the reaction CH3CH2I* → C2H5* + I* on Ru(0001) precovered with 9.8 O per nm², 1.02 nm² cell by rev-vdW-DF2 (remark: this method missed its lab check on clean surfaces' barriers; the layer rearranges into a higher form than its reference, and a lower one may exist; a structure isn't fully relaxed) → reverse activation barrier from the separately adsorbed products 1.30 eV
surface reaction N2O* → N2* + O* over Mo(110) in the presence of 2.3 adsorbed acac groups per nm², 1.75 nm² cell, acac: acetylacetonate by rev-vdW-DF2 (remark: this method missed its lab check on clean surfaces' barriers; the layer rearranges into a higher form than its reference, and a lower one may exist; the layer has a lower arrangement that the search missed) → reverse activation barrier from the separately adsorbed products 2.96 eV
reaction SiH4* + Cl* -> SiH3* + HCl* on silicon-terminated CoSi2(111) precovered with 9.9 Cl/nm², slab area 1.12 × 10⁻¹⁴ cm² per cell by r2SCAN+rVV10//rev-vdW-DF2 (remark: the same calculation in rev-vdW-DF2 missed its lab check on clean surfaces' barriers; the surface itself rearranges; the layer rearranges into a lower form than its reference; an adsorbed state may be short-lived; the layer has a lower arrangement that the search missed; the barrier may be too high, as the path starts above the reactants' lowest state; the layer rearranges into a higher form than its reference, and a lower one may exist; may include a further rebuilding of the surface) → reverse activation barrier from the separately adsorbed products 2.36 eV
reaction SiH2I2* → SiH2I* + I* on Si-terminated TaSi2(10-12) precovered with 7.9 CH3 per nm², slab area 1.53 × 10⁻¹⁴ cm² per cell by optB88-vdW//rev-vdW-DF2 (remark: the same calculation in rev-vdW-DF2 missed its lab check on clean surfaces' barriers; the surface itself rearranges; an adsorbed state may be short-lived; the layer rearranges into a higher form than its reference, and a lower one may exist; the layer has a lower arrangement that the search missed; a lower path, on which other bonds change too, may exist; the barrier may be too low, as DFT didn't follow the whole path) → reverse activation barrier from the separately adsorbed products 2.35 eV
cleavage of SiH2Cl2* into SiHCl2* + H* on a tetragonal WSi2(112) slab terminated by Si and pre-covered by 4.0 N(CH3)2 per nm², slab area 1.24 × 10⁻¹⁴ cm² per cell by RPBE//rev-vdW-DF2 (remark: the barrier may be too high, as the path starts above the reactants' lowest state) → reverse activation barrier from the separately adsorbed products 1.55 eV, energy of the transition state relative to the gas-phase reactant 2.13 eV
the reaction H2* → 2 H* on Al-terminated Al3Ti(110) precovered with 8.6 I per nm², 1.4 nm² cell by rev-vdW-DF2 (remark: this method missed its lab check on clean surfaces' barriers; the surface itself rearranges; the layer rearranges into a lower form than its reference; an adsorbed state may be short-lived; the layer has a lower arrangement that the search missed; counts from the reactant's rearranged layer; the top may be too high, as its layer is in a higher form than the reactant's; the search may have missed a lower arrangement of the layer; may include a further rebuilding of the surface; a lower path may have been missed; DFT didn't follow the whole path) → reverse activation barrier from the separately adsorbed products 1.87 eV
RuCl2* → RuCl* + Cl* on Ru/Si-terminated CsCl-type RuSi(110) with 14.4 Si/nm² preadsorbed, slab area 0.97 × 10⁻¹⁴ cm² per cell by optB88-vdW//rev-vdW-DF2 (remark: the same calculation in rev-vdW-DF2 missed its lab check on clean surfaces' barriers; an adsorbed state may be short-lived; the surface itself rearranges; the saddle has no imaginary mode on a rigid slab; a lower path, on which other bonds change too, may exist) → reverse activation barrier from the separately adsorbed products 0.98 eV
bond-breaking step N2H4* → NH2NH* + hydrogen adatom on iridium (111) with a preadsorbed CH2CHCH2 density of 2.9 nm⁻², slab area 1.03 × 10⁻¹⁴ cm² per cell by r2SCAN+rVV10//rev-vdW-DF2 (remark: the same calculation in rev-vdW-DF2 missed its lab check on clean surfaces' barriers; the layer rearranges into a higher form than its reference, and a lower one may exist) → reverse activation barrier from the separately adsorbed products 1.14 eV
reaction Co(CH3CH(CH3)NCHCNCH(CH3)CH3)* → Co* + CH3CH(CH3)NCHCNCH(CH3)CH3* on Co/Si-terminated CoSi(100) precovered with 12.8 Si per nm², slab area 1.56 × 10⁻¹⁴ cm² per cell by r2SCAN+rVV10//rev-vdW-DF2 (remark: the same calculation in rev-vdW-DF2 missed its lab check on clean surfaces' barriers; the surface itself rearranges; the layer rearranges into a higher form than its reference, and a lower one may exist; the path may rise further; only an estimate, as no saddle converged; the slab's lower magnetic state isn't used) → reverse activation barrier from the separately adsorbed products 1.33 eV
reaction H2* + O* → OH* + H* on Si-terminated Mo3Si(110) precovered with 14.8 O per nm², slab area 1.35 × 10⁻¹⁴ cm² per cell by rev-vdW-DF2 (remark: this method missed its lab check on clean surfaces' barriers; the surface itself rearranges; the layer rearranges into a higher form than its reference, and a lower one may exist; the layer has a lower arrangement that the search missed) → reverse activation barrier from the separately adsorbed products 2.66 eV
reaction SiCH3* + H* → CH4* + Si* on Si-terminated tetragonal MoSi2(112) precovered with 14.5 O per nm², slab area 1.24 × 10⁻¹⁴ cm² per cell by optB88-vdW//rev-vdW-DF2 (remark: the same calculation in rev-vdW-DF2 missed its lab check on clean surfaces' barriers; the surface itself rearranges; the layer rearranges into a higher form than its reference, and a lower one may exist; the layer has a lower arrangement that the search missed; may include a further rebuilding of the surface) → reverse activation barrier from the separately adsorbed products 1.87 eV
the reaction OH* → H* + O* on Al/Rh-terminated RhAl(110) precovered with 8.9 O per nm², 1.01 nm² cell by rev-vdW-DF2 (remark: this method missed its lab check on clean surfaces' barriers; the surface itself rearranges; the layer rearranges into a higher form than its reference, and a lower one may exist; the barrier may be too high, as the path starts above the reactants' lowest state; may include a further rebuilding of the surface) → reverse activation barrier from the separately adsorbed products 1.07 eV